Simulation summary

LaPdGa6 in P4/mmm, -2.4% biaxial strain in the (110) plane
functional: r2SCAN meta-GGA
density of states within about 0.2 eV of the Fermi level: 0.272 states/eV per atom

TaNbS2Te2 in P-6m2, +3% biaxial strain in the (0001) plane
functional: PBE+D3(BJ)
strain normal to the (0001) plane: -1.748 %

Al<sub>5</sub>PAs<sub>2</sub>Sb<sub>2</sub> in R3m
functional: revTPSS
mean electron mass: 0.33 m_e

VW<sub>2</sub>NbS<sub>8</sub> in Pmm2, +1% uniaxial strain along [100]
functional: PBE+D3(BJ)
lattice constant a: 3.220 Å
lattice constant b: 11.92 Å
lattice constant c: 5.505 Å
density: 6.034 g/cm³
mean distance to the nearest neighbour: 2.392 Å
shortest distance from V to its first shell of neighbours: 2.362 Å

Fe<sub>2</sub>Co<sub>3</sub>Au<sub>3</sub> in P-4m2
functional: EAM (force field)
bulk modulus: 164 GPa

MgCdHg<sub>3</sub>Se<sub>5</sub> in Imm2
functional: DFT-LDA
energy of formation: -0.48 eV/atom

Sn<sub>4</sub>SSe<sub>2</sub>Te in Pm
functional: optB88-vdW
volume: 30.7 Å³/atom

AgCuIn<sub>2</sub> in P4mm
functional: rev-vdW-DF2
density of states within about 0.2 eV of the Fermi level: 0.368 states/eV per atom
mean Fermi velocity: 9.857 10⁵ m/s

Na<sub>5</sub>Cl<sub>3</sub>Br<sub>2</sub> in Immm
functional: DFT (PBE)
remark: doubtful
hole mass (harmonic mean over directions): 1.372 m_e

W<sub>2</sub>MoS<sub>9</sub> in Cmmm
functional: PET-OMAD-S (machine-learned potential)
remark: without LO-TO splitting
top optical phonon: 454 cm-1

MoAsF in R3m, +2.25% uniaxial strain along [1-100]
functional: r2SCAN meta-GGA
remark: doubtful
hole mass (harmonic mean over directions): 1.517 m_e

HfGe3O8 in C2/m
functional: DFT (PBEsol)
energy of formation: -2.14 eV/atom

HfMoN<sub>2</sub> in P-3m1, +2.25% uniaxial strain along [1-100]
functional: DFT-LDA
density of states within about 0.2 eV of the Fermi level: 0.338 states/eV per atom

Pt<sub>3</sub>CoSi<sub>4</sub> in P2<sub>1</sub>/m, +3% biaxial strain in the (010) plane
functional: DFT (PBEsol)
longest distance from Si to its first shell of neighbours: 3.147 Å
strain normal to the (010) plane: -3.610 %

VCrCl<sub>6</sub>, two-dimensional structure, +3% biaxial strain in its plane
functional: CHGNet 0.3.0 (machine-learned potential)
energy relative to the unstrained cell: 5.815 meV/atom
mean in-plane stress, positive in tension: 0.813 N/m

V3MoO6 in R3, +1.2% uniaxial strain along [0001]
functional: DFT (PBE)
remark: doubtful
mean transverse strain: -0.536 %

VTiCN in Cm
functional: DFT (PBEsol)
density of states within about 0.4 eV of the Fermi level: 0.422 states/eV per atom

LuVIn in Fmm2, +1.5% biaxial strain in the (010) plane, other dimensions held
functional: MACE-MPA-0 (machine-learned potential)
energy relative to the unstrained cell: 4.390 meV/atom
mean in-plane stress, positive in tension: 2.128 GPa

Y<sub>2</sub>PN in P4/mmm
functional: optB88-vdW
energy of formation: -1.67 eV/atom

In<sub>3</sub>Al<sub>2</sub>GaSe<sub>4</sub>Te<sub>2</sub>, two-dimensional structure, +1.5% uniaxial strain along a shortest lattice vector
functional: PBE0@PBE
electron affinity: 3.45 eV

Ge<sub>13</sub>Si in R3m, +3% biaxial strain in the (10-10) plane, other dimensions held
functional: PBEsol0
calculated band gap: 0.70 eV

Ga<sub>4</sub>PAs<sub>2</sub>Sb in Pmm2
functional: GFN1-xTB (tight binding)
volume: 24.7 Å³/atom

PbWO<sub>5</sub> in Pm
functional: MACE-MPA-0 (machine-learned potential)
shear modulus (Hill average): 47.68 GPa
Young's modulus (Hill average): 120.2 GPa
Poisson's ratio (Hill average): 0.261
longitudinal speed of sound in a polycrystal: 4.368 km/s
transverse speed of sound in a polycrystal: 2.485 km/s
elastic Debye temperature: 337.5 K

vanadium digermanide in I4/mmm, at 3 GPa
functional: WC+SOC
density of states within about 0.2 eV of the Fermi level: 0.421 states/eV per atom
mean Fermi velocity: 4.867 10⁵ m/s